Simulation summary

formula	space group	functional	E(VB) − E(VB−1) [eV]
Al₂CdBr₆Cl₂	#147	r2SCAN+rVV10	0.00